DFT results

Q: What does r2SCAN meta-GGA give for tetragonal PtRuY2 in No. 123?
A: The Drude plasma energy ħΩ_p is 4.83 eV, the rms Fermi velocity ⟨v_F²⟩^(1/2) is 7.22 ×10⁵ m/s, the ρλ is 15.8 ×10⁻¹⁶ Ω m², the minimum unscreened plasma frequency is 4.55 eV, the largest intraband plasma frequency is 5.36 eV and the best-axis ρλ is 14.2 ×10⁻¹⁶ Ω m².

Q: What does r2SCAN meta-GGA give for rhombohedral AmO6RhSr3 in No. 167?
A: The absolute value of the spin moment μS at the Am site (SOC included) is 5.19 μB.

Q: What does r²SCAN+rVV10 give for monoclinic C13H15BrO3 in No. 4?
A: The V/N is 9.7 Å³ per atom.

Task: estimate the r²SCAN+rVV10 result for C18H28N4O2S2Si in P-1.
Answer: N 2p electron count per atom (filled states) 3.8, occupied N 2p band center relative to the valence band maximum -4.41 eV, H 1s electron count per atom (filled states) 0.7, occupied H 1s band center relative to the valence band maximum -4.82 eV, Si 3p electron count per atom (filled states) 1.3 and occupied Si 3p band center relative to the valence band maximum -7.46 eV

Q: What does r²SCAN+rVV10 give for monoclinic Ca3Sb4Zn2 in No. 12?
A: The optical reflectivity R at 450 nm is 47 %, the optical reflectivity R at 550 nm is 44 %, the optical reflectivity R at 633 nm is 40 % and the optical reflectivity R at 650 nm is 39 %.

Task: estimate the r²SCAN+U result for triclinic Ac4FeNi3O12 in No. 2.
Answer: absolute value of the spin moment μS at the Fe site (SOC included) 3.64 μB and net spin moment with SOC 7.99 μB per formula unit

Task: estimate the r2SCAN meta-GGA result for monoclinic MgO6Sr2U in No. 14.
Answer: mean Bader atomic volume of strontium 16.4 Å3, mean Bader atomic volume of magnesium 4.7 Å3, mean Bader atomic volume of uranium 13.7 Å3 and mean Bader atomic volume of oxygen 14.4 Å3

Q: What does r²SCAN+rVV10 give for monoclinic C14H20Br3IN2 in No. 15?
A: The CBM effective mass is 32.00 m_0.

Task: estimate the r2SCAN meta-GGA result for monoclinic Ga3Ir2Sr2 in No. 12.
Answer: average net Bader charge per Sr atom 1.33 e, average net Bader charge per Ir atom -1.47 e and average net Bader charge per Ga atom 0.09 e

Task: estimate the r²SCAN+rVV10 result for monoclinic C8H8Ag2N6O7S in No. 9.
Answer: N 2p electron count per atom (filled states) 2.8, occupied N 2p band center relative to the valence band maximum -5.86 eV, H 1s electron count per atom (filled states) 0.6, occupied H 1s band center relative to the valence band maximum -6.70 eV, S 3p electron count per atom (filled states) 3.8 and occupied S 3p band center relative to the valence band maximum -3.53 eV

Q: What does r²SCAN+rVV10 give for monoclinic PuRb3S6Sc2 in No. 12?
A: The electron density-of-states effective mass is 8.1 m_0, the NC (300 K) is 5.8e+20 cm^-3, the CB1–CB2 separation within the CBM spin channel is 0.01 eV, the separation between the spin-up and spin-down conduction band minima is 0.19 eV, the effective hole mass is 43 m_0 and the mdh* is 13 m_0.

Task: estimate the r²SCAN shifted to the HSE06 gap result for tetragonal Gd2Hf2O5S2 in No. 139.
Answer: static index of refraction (electronic only) 2.18, optical dielectric constant 4.77, index of refraction n for 589 nm light 2.25, Δn (long-wavelength limit) 0.006, double refraction for 589 nm light 0.013 and Abbe number 25